First-principles data

AuLi (space group No. 198) by HSE12 -> density of states within about 0.2 eV of the Fermi energy 0.202 states/eV per atom